Calculated properties

Crystal	Symmetry	System	Theory	Lowest zone-center optical phonon frequency (negative if imaginary) [1/cm]
magnesium cobalt silicide (Mg2Co2Si)	P4/mbm, tetragonal	-	SevenNet-l3i5 (machine-learned potential)	58.02
gold gallium carbide (Au2Ga2C3)	R3m, rhombohedral	-	PET-MAD-S 1.6 (machine-learned potential)	-53.92
LiTiIrSn	F-43m	-	DFT (LDA)	176.0
LuNi2TaO6	R3	-	CHGNet 0.3.0 (machine-learned potential)	102.4
Y3Tl intermetallic	Pm-3m, cubic	-1.5% biaxial strain parallel to (111)	DFT (PBEsol)	85.20
V3Ga intermetallic	P63/mmc, hexagonal	-	DFT (LDA)	-187.0
molybdenum cobalt gallium sulfide (Mo4CoGaS8)	F-43m, cubic	-	MACE-MPA-0 (machine-learned potential)	98.34
lithium silver niobium selenide (LiAg2NbSe4)	P-42m, tetragonal	-	AM05	44.13
CO2	Pbcn, orthorhombic	under an applied pressure of 3 GPa	CHGNet 0.3.0+D3(BJ) (machine-learned potential)	32.40
Co3AlNi4 intermetallic	P2/m, monoclinic	-	PET-OMat-S (machine-learned potential)	140.8
indium gallium aluminum nitride (InGa2Al3N6)	P3m1, trigonal	-0.75% biaxial strain parallel to (0001)	DFT (PBEsol)	69.66
potassium zirconium tantalum nitride (K2ZrTaN6)	Fm-3m, cubic	-	hybrid DFT (HSE06)	129.9